## rutile SnO2 (P42/mnm), Al on Sn's site, charge +1, spin 1, about C1 symmetry, nucleus: Sn with 6 O at 2.06 to 2.09 Å, 3.68 Å from the atom with the most spin
PBEsol on HSE06 geometries results
remark: not a gapped ground state in this method; the isotropic part lacks core polarization
isotropic ¹¹⁹Sn hyperfine coupling a: 26.6 MHz
axial ¹¹⁹Sn hyperfine coupling b (A∥ = a + 2b): -0.20 MHz